First-principles data

r2SCAN+rVV10 gives a surface O atom (bonded to H and Hf, and to Al of the adsorbate; 0.3 Å above the adsorbate-free surface's top heavy atom) beside intact adsorbed AlMeCl2 on monoclinic HfO2(-111) hydroxylated to 2.3 bridged and 2.3 terminal OH groups/nm² (adsorbate coverage of 0.76 per nm²) (remark: a bond of the surface opens) an O-H bond distance of 0.96 Å, an O-Hf bond distance of 2.13 Å and an O(surface)-Al(adsorbate) bond distance of 1.83 Å.